DFT results

## CoCu (C2/m), C2/m ordering
PBE results
net magnetic moment: 0.78 μB per atom

## La2NiO4 (I4/mmm)
optB86b-vdW results
net magnetic moment: 0.10 μB per atom

## GdSBr (P2_1/c)
PBE+U results
net magnetic moment: 0.00 μB per atom

## cubic SrRuO3 (Pm-3m)
RPBE results
remark: not the ground state
net magnetic moment: 0.40 μB per atom
measured: SrRuO3 (Pnma): saturation moment per atom 0.32 μB

## Mn5SbO12 (C2/m)
PBE+D3(BJ) results
net magnetic moment: 0.78 μB per atom

## MgFeO2 (Pmmm), under biaxial strain of +1% in the (001) plane, other dimensions fixed
r2SCAN results
net magnetic moment: 0.00 μB per atom

## La2TiBiO6 (R3)
PBEsol results
net magnetic moment: 0.10 μB per atom

## FeVO4 (Cmmm), P = 15 GPa
PBEsol results
net magnetic moment: 0.25 μB per atom

## Ba2TiRuO6 (Amm2)
PBEsol+U results
remark: doubtful
net magnetic moment: 0.03 μB per atom

## CuFe7C2 (P4/mmm), under biaxial strain of -1.5% in the (001) plane, other dimensions fixed
LDA results
net magnetic moment: 1.28 μB per atom

## VNbO4 (P21)
r2SCAN results
net magnetic moment: 0.33 μB per atom

## FeCoB (Ima2), (001) plane strained biaxially by -0.75%
LDA results
net magnetic moment: 0.87 μB per atom

## Li2MnV3O8 (R3m)
PW91 results
net magnetic moment: 0.57 μB per atom

## FeNiGe (P63/mmc), +0.8% biaxial strain in the (11-20) plane
LDA results
net magnetic moment: 0.51 μB per atom

## Sr2Cu3O4I2 (I4/mmm)
r2SCAN results
remark: doubtful
net magnetic moment: 0.10 μB per atom

## CrP3O9 (Cc)
r2SCAN results
net magnetic moment: 0.00 μB per atom

## Na2NiCl4 (I4_1/amd), ferromagnetic (001) planes stacked antiferromagnetically
PBEsol results
net magnetic moment: 0.00 μB per atom

## ordered Ru3Ge0.5Si0.5 (P4/mmm)
LDA results
net magnetic moment: 0.00 μB per atom

## Mn2Pt3Ni3 (P4mm)
LDA results
net magnetic moment: 1.06 μB per atom

## Ba2RuVO6 (P4/mmm), +2% [110] uniaxial strain, lateral dimensions fixed
PBE results
net magnetic moment: 0.15 μB per atom

## MnCoPdNi (Pmmm), -3% biaxial strain in the (100) plane
r2SCAN results
net magnetic moment: 1.69 μB per atom

## CuO2 (Fd-3m)
r2SCAN+D3(BJ) results
net magnetic moment: 0.33 μB per atom

## SrFeZrTiO6 (F-43m), at the lattice parameters of SrCaZrTiO6
PBE results
net magnetic moment: 0.40 μB per atom

## Fe2CO (R-3m)
PBE results
net magnetic moment: 0.98 μB per atom

## Co3Ni3Sb2 (P4mm)
PBEsol results
net magnetic moment: 0.14 μB per atom

## Ru3Ge (Pm-3m)
r2SCAN results
remark: doubtful
net magnetic moment: 0.65 μB per atom

## A15 V3Ga (Pm-3n)
LDA (VWN) results
net magnetic moment: 0.00 μB per atom

## Sr2HfRuO6 (I4/m), +1.2% [110] uniaxial strain
revPBE results
net magnetic moment: 0.20 μB per atom

## FeZn3Si2O8 (P2_1/c)
r2SCAN results
net magnetic moment: 0.29 μB per atom

## Co2PtNi2 (R-3m)
r2SCAN+rVV10 results
net magnetic moment: 1.09 μB per atom

## TiSTe (P-6m2)
TPSS results
net magnetic moment: 0.04 μB per atom

## Co11CuO16 (P2/m)
r2SCAN results
net magnetic moment: 0.07 μB per atom